Computed values

- RuI$_2$Cl [No. 38]: hybrid DFT (HSE06) computed band gap 0.83 eV
- TlSrSeBr [R3m]: hybrid DFT (HSE06) computed band gap 3.09 eV
- Fr$_5$HBr$_4$ [No. 139]: hybrid DFT (HSE06) computed band gap 3.35 eV
- potassium metathiosilicate (K$_2$SiS$_3$) [No. 2]: hybrid DFT (HSE06) computed band gap 3.93 eV
- MoTa$_2$Se$_6$ [No. 12]: hybrid DFT (HSE06) computed band gap 0.00 eV
- potassium gadolinium tungstate (KGdW$_2$O$_8$) [No. 15]: DFT (r2SCAN) computed band gap 3.58 eV; vs experiment: band gap = 4.3 eV (single crystal)
- TiLi$_5$P$_3$ [No. 15]: hybrid DFT (HSE06) computed band gap 1.26 eV
- Ir$_2$CaBa$_7$O$_{12}$ [No. 155]: hybrid DFT (HSE06) computed band gap 1.33 eV
- Cu$_2$BaF$_8$ [No. 2]: hybrid DFT (HSE06) computed band gap 2.92 eV
- C$_6$H$_{13}$NO$_3$ [No. 2]: hybrid DFT (HSE06) computed band gap 6.51 eV
- C8H20Cl4MoO2 [P21/c]: hybrid DFT (HSE06) computed band gap 1.83 eV
- RbAgCoCl4 [P21/m]: hybrid DFT (HSE06) computed band gap 4.25 eV